- hydroxylated monoclinic HfO2(001), with 7.6 bridging OH per nm², N atom (in C12H29N3Ta; bonded to C and Ta) of the adsorbed product of the step O-H* + Ta(NtBu)(NEt2)3 → O-Ta(NtBu)(NEt2)2* + HNEt2, coverage 0.95 per nm²: r²SCAN on r²SCAN+rVV10 geometries (remark: the product may have lower forms) initial-state Bader charge of N (no core hole) -1.23 e, net Bader charge of the core-ionized nitrogen atom, core-hole charge included -1.12 e, Bader electrons gained by the adsorbate upon core-hole creation (overestimates the charge transfer) 0.21
- AlN(0001) with its top Al layer fully capped by OH and H₂O in a 3:1 ratio, N atom (bonded to 2 C and Hf; accepting an H bond from O; one of 3 alike) of intact adsorbed Hf(NMe2)4, at a coverage of 1.00/nm²: r²SCAN on r²SCAN+rVV10 geometries (remark: the slab has an unscreened polarization field; the surface is metastable, as it has a lower form; at best metastable, as a reacted form is lower) initial-state Bader charge of N (no core hole) -1.29 e, net Bader charge of the core-ionized nitrogen atom, core-hole charge included -1.20 e, Bader electrons gained by the adsorbate upon core-hole creation (overestimates the charge transfer) 0.13, initial-state N 1s CLS range over like atoms (max − min) 0.29 eV
- bare Cu(111), N atom (bonded to 2 C and Hf; N-C 1.45 to 1.46 Å, N-Hf 2.06 Å) of intact adsorbed Hf(NEtMe)4, coverage 0.67 per nm²: r²SCAN on r²SCAN+rVV10 geometries (remark: the hole is probably overscreened in this small cell; a charge-transfer final state, so the main line may lie higher) net Bader charge of the core-ionized nitrogen atom, core-hole charge included -1.19 e, Bader electrons gained by the adsorbate upon core-hole creation (overestimates the charge transfer) 0.52
- TiN(001)/monoclinic ZrO₂(010)/TiN(001) capacitor with excess oxygen (5.5 atoms/nm²), N atom (bonded to 6 Ti at 2.09 to 2.14 Å; 3.1 Å from the defect's centre; 4.3 Å into the electrode from the electrode's outer plane) at an N vacancy (4.3 Å into the electrode from the electrode's outer plane) in a stack: DFT (r2SCAN) (remark: one small model of the interface) ground-state atoms-in-molecules (AIM) charge on N -1.87 e